First-principles data

| compound | symmetry | system | functional | remark | result |
|---|---|---|---|---|---|
| In₂Al₂GaN₄As | Imm2, #44 | - | DFT-PBEsol | - | frequency of the lowest Γ-point optical mode (negative values denote imaginary frequencies) 75.11 cm⁻¹ |
| Ba₂IrZnN | P4/mmm, #123 | - | N12 | - | frequency of the lowest Γ-point optical mode (negative values denote imaginary frequencies) -42.13 cm⁻¹ |
| Pb₃MgSnTe₅ | R3m, #160 | - | DFT-PBEsol | - | frequency of the lowest Γ-point optical mode (negative values denote imaginary frequencies) 33.50 cm⁻¹ |
| potassium diiodoaurate(I) | P6₃/mmc, #194 | - | PET-MAD-S 1.6 (machine-learned potential) | doubtful: it relaxed to a cell whose proportions differ from the given one's by over 8% | frequency of the lowest Γ-point optical mode (negative values denote imaginary frequencies) 10.46 cm⁻¹ |
| LaPtSbO6 | P312 | +1.6% biaxial strain in the (0001) plane | DFT-r2SCAN | - | frequency of the lowest Γ-point optical mode (negative values denote imaginary frequencies) 116.4 cm⁻¹; relative permittivity ε_r (electronic contribution, averaged over directions) 4.607; orientationally averaged refractive index in the long-wavelength limit 2.146; refractive index difference n_e − n_o -0.253 |
| Ga₂Br₄ICl | Cm, #8 | - | HSE06+D3 | - | frequency of the lowest Γ-point optical mode (negative values denote imaginary frequencies) 59.01 cm⁻¹ |
| hafnium(IV) selenide | R3̄m, #166 | - | r2SCAN+D3(BJ) | - | frequency of the lowest Γ-point optical mode (negative values denote imaginary frequencies) 104.1 cm⁻¹; κ_l,avg (300 K) 8.689 W/(m·K); basal-plane (⊥ c) lattice thermal conductivity at T = 300 K 12.07 W/(m·K); κ_L along the c axis at 300 K 1.931 W/(m·K); mean κ_lat of the monoisotopic crystal at T = 300 K 8.765 W/(m·K) |
| C49 titanium disilicide | Cmcm, #63 | - | DFT-HSE06 | - | frequency of the lowest Γ-point optical mode (negative values denote imaginary frequencies) 200.0 cm⁻¹ |
| CdAl4As4S | R3m | +0.5% biaxial strain in the (10-10) plane | DFT-PBEsol | - | frequency of the lowest Γ-point optical mode (negative values denote imaginary frequencies) 40.10 cm⁻¹; relative permittivity ε_r (electronic contribution, averaged over directions) 8.926; orientationally averaged refractive index in the long-wavelength limit 2.988 |
| GaAl3SbAs3 | R3m | -3.6% uniaxial strain along [1-100] | GFN1-xTB (tight binding) | - | frequency of the lowest Γ-point optical mode (negative values denote imaginary frequencies) 18.35 cm⁻¹ |
| MgZrNi₂ | Fm3̄m, #225 | [001]–[110] shear strain: +2.25% | DFT-r2SCAN | - | frequency of the lowest Γ-point optical mode (negative values denote imaginary frequencies) 110.5 cm⁻¹ |
| ScIn₂N₃ | Cmc2₁, #36 | - | PET-OMAD-S+D3(BJ) (machine-learned potential) | - | frequency of the lowest Γ-point optical mode (negative values denote imaginary frequencies) 64.68 cm⁻¹; κ_l,avg (300 K) 37.77 W/(m·K); mean κ_lat of the monoisotopic crystal at T = 300 K 37.93 W/(m·K) |